Computed values

r2SCAN gives monoclinic Al$_2$Au$_5$Pd$_5$ [C2/m] a reflectance (450 nm) of 51 %, a reflectance (550 nm) of 58 %, a reflectance (633 nm) of 62 % and a reflectance (650 nm) of 63 %.
r2SCAN gives orthorhombic Ir$_2$Mo [Pnma] a reflectance (450 nm) of 65 %, a reflectance (550 nm) of 62 %, a reflectance (633 nm) of 62 % and a reflectance (650 nm) of 62 %.
r2SCAN predicts that tetragonal Al$_5$Rh [I4/mcm] has a reflectance (450 nm) of 55 %, a reflectance (550 nm) of 58 %, a reflectance (633 nm) of 56 % and a reflectance (650 nm) of 56 %.
r2SCAN gives CaCoC [P21/c] a reflectance (450 nm) of 44 %, a reflectance (550 nm) of 44 %, a reflectance (633 nm) of 44 % and a reflectance (650 nm) of 43 %.
r2SCAN+U predicts that tetragonal TiFe$_2$Sr$_3$O$_9$ [P4/mmm] has a reflectance (450 nm) of 28 %, a reflectance (550 nm) of 20 %, a reflectance (633 nm) of 17 % and a reflectance (650 nm) of 17 %.
r2SCAN predicts that orthorhombic Ni$_3$Fe [Pmmm] has a reflectance (450 nm) of 65 %, a reflectance (550 nm) of 64 %, a reflectance (633 nm) of 65 % and a reflectance (650 nm) of 65 %.
r2SCAN gives tetragonal GaZn$_5$ [P4/mmm] a reflectance (450 nm) of 83 %, a reflectance (550 nm) of 85 %, a reflectance (633 nm) of 87 % and a reflectance (650 nm) of 88 %.
r2SCAN gives hexagonal IrMgB [P$\bar{6}$m2] a reflectance (450 nm) of 53 %, a reflectance (550 nm) of 40 %, a reflectance (633 nm) of 65 % and a reflectance (650 nm) of 72 %.